Simulation summary

Ti3CSe [#63], (010) slab | DFT (r2SCAN) | ΔE_ads of undissociated H2 at the r²SCAN level: -0.44 eV
Nb2RaO6 [#14], (10-2) slab | DFT (r2SCAN) | ΔE_ads of undissociated H2 at the r²SCAN level: -0.11 eV
W2V3O12 [#60], (011) slab | DFT (r2SCAN) | ΔE_ads of undissociated H2 at the r²SCAN level: -0.10 eV
Ti3Ba2O8 [#12], (31-1) slab | DFT (r2SCAN) | ΔE_ads of undissociated H2 at the r²SCAN level: -0.10 eV
TiNb3O6 [R-3], (10-11) surface | DFT (r2SCAN) | ΔE_ads of undissociated H2 at the r²SCAN level: -0.19 eV
ordered Cd0.75Zn0.25S [#121], (102) slab | DFT (r2SCAN) | ΔE_ads of undissociated H2 at the r²SCAN level: -0.07 eV
lutetium cobalt oxide perovskite [#62], (121) slab | DFT (r2SCAN) | ΔE_ads of undissociated H2 at the r²SCAN level: -0.34 eV
Ni6Mo2P3 [#59], (010) slab | DFT (r2SCAN) | ΔE_ads of undissociated H2 at the r²SCAN level: -0.66 eV
scheelite-type sodium rhenate(VII), (112) slab | DFT (r2SCAN) | ΔE_ads of undissociated H2 at the r²SCAN level: -0.09 eV
Ni4YB [#191], (0001) slab | DFT (r2SCAN) | ΔE_ads of undissociated H2 at the r²SCAN level: -0.30 eV
Cu2Sr5O8 [#139], (100) slab | DFT (r2SCAN) | ΔE_ads of undissociated H2 at the r²SCAN level: -0.20 eV
In5P3Te3 [#7], (010) slab | DFT (r2SCAN) | ΔE_ads of undissociated H2 at the r²SCAN level: -0.07 eV
In4Ta11 [#10], (001) slab | DFT (r2SCAN) | ΔE_ads of undissociated H2 at the r²SCAN level: -0.64 eV
SrGe3 [P63/mmc], (10-11) surface | DFT (r2SCAN) | ΔE_ads of undissociated H2 at the r²SCAN level: -0.12 eV
IrNi2Nb [#63], (001) slab | DFT (r2SCAN) | ΔE_ads of undissociated H2 at the r²SCAN level: -0.27 eV
Eu2ZnSn3 [P63/mmc], (10-14) surface | DFT (r2SCAN) | ΔE_ads of undissociated H2 at the r²SCAN level: -0.14 eV
SnBaLi2Te4 [#121], (100) slab | DFT (r2SCAN) | ΔE_ads of undissociated H2 at the r²SCAN level: -0.08 eV
LaMg3Ag2 [P6/mmm], (10-10) surface | DFT (r2SCAN) | ΔE_ads of undissociated H2 at the r²SCAN level: -0.13 eV
orthorhombic VCaO3 [#62], (120) slab | DFT (r2SCAN) | ΔE_ads of undissociated H2 at the r²SCAN level: -0.11 eV
bismuthinite (bismuth trisulfide), (010) slab | DFT (r2SCAN) | ΔE_ads of undissociated H2 at the r²SCAN level: -0.06 eV
InTi3O [#63], (130) slab | DFT (r2SCAN) | ΔE_ads of undissociated H2 at the r²SCAN level: -0.60 eV
TaZrN [#129], (110) slab | DFT (r2SCAN) | ΔE_ads of undissociated H2 at the r²SCAN level: -0.23 eV
La4Sb3Te [#139], (001) slab | DFT (r2SCAN) | ΔE_ads of undissociated H2 at the r²SCAN level: -0.13 eV
Sc4InN3 [P63/mmc], (10-10) surface | DFT (r2SCAN) | ΔE_ads of undissociated H2 at the r²SCAN level: -0.21 eV